FeSi₂ in Fmmm by PBEsol => density 5.158 g/cm³, mean distance to the nearest neighbour 2.383 Å, lattice constant a 4.693 Å, lattice constant b 7.837 Å, lattice constant c 7.843 Å, mean distance from the Si site to its 15 nearest neighbours 2.740 Å [measured: FeSi2 (Cmce): density = 4.74 g/cm³]
CdZrNAs in R3̄m by PBEsol => density 7.022 g/cm³, mean distance to the nearest neighbour 2.330 Å, lattice constant a 3.852 Å, lattice constant c 32.30 Å, mean distance from the Zr site to its 4 nearest neighbours 2.207 Å
CsKSe in F-43m by HSE06 => density 3.098 g/cm³, mean distance to the nearest neighbour 3.522 Å, lattice constant a 8.134 Å, mean distance from the Se site to its 8 nearest neighbours 3.522 Å
CoLi₃O₄ in Cmmm by r2SCAN (remark: not the ground state) => density 3.757 g/cm³, mean distance to the nearest neighbour 1.896 Å, lattice constant a 5.710 Å, lattice constant b 7.856 Å, lattice constant c 2.833 Å, mean distance from the Co site to its 6 nearest neighbours 1.860 Å
IrWO4 in I41md by r2SCAN => density 11.01 g/cm³, mean distance to the nearest neighbour 1.959 Å, lattice constant a 6.472 Å, lattice constant c 6.340 Å, mean distance from Ir to its 6 nearest neighbours 2.032 Å, mean distance from W to its 6 nearest neighbours 1.984 Å
Lu2CrO6 in I-42m by HSE06 => density 7.110 g/cm³, mean distance to the nearest neighbour 1.892 Å, lattice constant a 3.998 Å, lattice constant c 14.55 Å, mean distance from the Cr site to its 4 nearest neighbours 1.621 Å
YSAt in P2₁/m by r2SCAN => density 4.877 g/cm³, mean distance to the nearest neighbour 2.855 Å, lattice constant a 7.273 Å, lattice constant b 4.237 Å, lattice constant c 7.386 Å, β of the conventional cell 98.06 °
RuW₄Ta in Cmm2 by r2SCAN => density 17.78 g/cm³, mean distance to the nearest neighbour 2.695 Å, lattice constant a 3.175 Å, lattice constant b 4.507 Å, lattice constant c 13.28 Å, mean distance from the Ru site to its 8 nearest neighbours 2.713 Å